periclase (magnesia), sodium substitutional on magnesium (Na_Mg), charge 0, spin 1/2, about Cs symmetry, nucleus: Mg with 6 O at 2.02 to 2.13 Å, 2.13 Å from the atom with the most spin by PBEsol on HSE06 geometries (remark: HSE06, which gave the structure, may spread the hole too far; its structure isn't quite that of the measured centre; the isotropic part lacks core polarization) -> A_iso(²⁵Mg) 2.01 MHz, b(²⁵Mg) = (A∥ − a)/2 -0.36 MHz